rhombohedral Bi2Se3 (R-3m)
functional: PBE+D3(BJ)
a-axis length: 4.144 Å
c-axis lattice parameter: 28.42 Å
calculated density: 7.716 g/cm^3
⟨dNN⟩: 2.905 Å
mean interlayer spacing ⟨d⟩: 9.475 Å
measured: a = 4.14, c = 28.7 Å (tetradymite, 298 K), density 7500 kg/m³

TaVSe₈ (P422)
functional: TPSS
net magnetic moment μ: 0.07 Bohr magnetons per atom